First-principles data

At the rev-vdW-DF2 level, the band of the symmetric C-H stretch of CH3 bonded to Si (one mode per cell) at the reacting site after the step SiH3CH3(g) → SiH2CH3* + H* (at the two atoms of one dimer (bare Si and bare Ge)) on bare Si(001)-2×1 (2.4 nm² supercell) (remark: not checked against measurements; the product may have lower forms) shows a surface-normal component of the infrared intensity per cell of 0.0 km/mol.